Calculated properties

- PdCO3 in P-3m1: r2SCAN+rVV10 D$_{calc}$ 3.75 g cm⁻³, signed distance to the hull of all other phases (positive above) 149 meV/atom, cohesion energy 5.07 eV/atom
- NaYMgMoO$_{6}$ in #7: DFT (r2SCAN) D$_{calc}$ 4.82 g cm⁻³, cohesion energy 5.72 eV/atom
- Cd$_{2}$Zn$_{3}$I$_{8}$ in #11: r2SCAN+rVV10 D$_{calc}$ 5.05 g cm⁻³, cohesion energy 2.09 eV/atom
- CuAu2Hg2 in Cmmm: DFT (r2SCAN) D$_{calc}$ 15.32 g cm⁻³, signed distance to the hull of all other phases (positive above) 53 meV/atom, cohesion energy 2.29 eV/atom, electronic density of states at the Fermi level N(E$_{F}$) 0.29 per eV per atom
- KSrPtRuO$_{6}$ in #11: DFT (r2SCAN) D$_{calc}$ 5.83 g cm⁻³, signed distance to the hull of all other phases (positive above) 66 meV/atom, cohesion energy 4.69 eV/atom
- K3BiS3 in P213: r2SCAN+rVV10 D$_{calc}$ 3.41 g cm⁻³, signed distance to the hull of all other phases (positive above) -62 meV/atom, cohesion energy 3.23 eV/atom
- C$_{16}$H$_{19}$ in #2: r2SCAN+rVV10 D$_{calc}$ 1.22 g cm⁻³, signed distance to the hull of all other phases (positive above) 29 meV/atom, cohesion energy 4.94 eV/atom
- HgCd$_{3}$Zn$_{2}$Te$_{2}$Se$_{4}$ in #6: r2SCAN+rVV10 D$_{calc}$ 6.07 g cm⁻³, cohesion energy 2.59 eV/atom
- NaHf$_{2}$N$_{3}$ in #70: DFT (r2SCAN) D$_{calc}$ 9.75 g cm⁻³, signed distance to the hull of all other phases (positive above) 42 meV/atom, cohesion energy 6.32 eV/atom
- Ba$_{3}$Bi$_{2}$Al$_{2}$O$_{3}$ in #155: DFT (r2SCAN) D$_{calc}$ 5.58 g cm⁻³, signed distance to the hull of all other phases (positive above) 66 meV/atom, cohesion energy 4.82 eV/atom
- NiPSe in P213: DFT (r2SCAN) D$_{calc}$ 6.06 g cm⁻³, signed distance to the hull of all other phases (positive above) 60 meV/atom, cohesion energy 3.84 eV/atom, electronic density of states at the Fermi level N(E$_{F}$) 0.54 per eV per atom
- BSe in #12: vdW-DF-cx D$_{calc}$ 4.52 g cm⁻³, signed distance to the hull of all other phases (positive above) -74 meV/atom
- TlBiS$_{2}$ in #166: r2SCAN+rVV10 D$_{calc}$ 7.41 g cm⁻³, signed distance to the hull of all other phases (positive above) -21 meV/atom, cohesion energy 3.26 eV/atom
- Pt$_{4}$As$_{8}$H in #1, ISPIN = 1: DFT (r2SCAN) D$_{calc}$ 10.12 g cm⁻³, cohesion energy 4.11 eV/atom, electronic density of states at the Fermi level N(E$_{F}$) 0.329 per eV per atom
- CoBe$_{2}$ in #65: DFT (r2SCAN) D$_{calc}$ 5.08 g cm⁻³, signed distance to the hull of all other phases (positive above) 28 meV/atom, cohesion energy 4.30 eV/atom, electronic density of states at the Fermi level N(E$_{F}$) 0.34 per eV per atom
- hexagonal Pd$_{2}$Ge: DFT (r2SCAN) D$_{calc}$ 10.49 g cm⁻³, signed distance to the hull of all other phases (positive above) -64 meV/atom, cohesion energy 4.54 eV/atom, electronic density of states at the Fermi level N(E$_{F}$) 0.21 per eV per atom [observed: density 10.69 g/cm³ (Fe2P type, X-ray density)]
- Al$_{2}$GeC in #194: DFT (r2SCAN) D$_{calc}$ 4.39 g cm⁻³, signed distance to the hull of all other phases (positive above) 100 meV/atom, cohesion energy 4.70 eV/atom, electronic density of states at the Fermi level N(E$_{F}$) 0.10 per eV per atom
- MgWN$_{2}$ in #187: DFT (r2SCAN) D$_{calc}$ 10.06 g cm⁻³, cohesion energy 5.86 eV/atom
- calcite-type InBO$_{3}$ in #167: DFT (r2SCAN) D$_{calc}$ 5.50 g cm⁻³, signed distance to the hull of all other phases (positive above) -90 meV/atom, cohesion energy 5.71 eV/atom
- ZnBeTe$_{2}$ in #160: DFT (r2SCAN) D$_{calc}$ 5.34 g cm⁻³, signed distance to the hull of all other phases (positive above) 29 meV/atom, cohesion energy 2.94 eV/atom
- CsRh4GeSiAs in P4/nmm: DFT (r2SCAN) D$_{calc}$ 7.26 g cm⁻³, cohesion energy 4.87 eV/atom, electronic density of states at the Fermi level N(E$_{F}$) 0.346 per eV per atom
- La$_{2}$CoAlO$_{6}$ in #148: DFT (r2SCAN) D$_{calc}$ 7.00 g cm⁻³, signed distance to the hull of all other phases (positive above) 1 meV/atom, cohesion energy 6.41 eV/atom
- ordered InAs$_{1.5}$P$_{1.5}$ in #160: r2SCAN+rVV10 D$_{calc}$ 5.27 g cm⁻³, signed distance to the hull of all other phases (positive above) 71 meV/atom, cohesion energy 3.25 eV/atom, electronic density of states at the Fermi level N(E$_{F}$) 0.15 per eV per atom
- TaRe3N6 in P63/mcm: DFT (r2SCAN) D$_{calc}$ 12.42 g cm⁻³, signed distance to the hull of all other phases (positive above) 84 meV/atom, cohesion energy 6.23 eV/atom, electronic density of states at the Fermi level N(E$_{F}$) 0.58 per eV per atom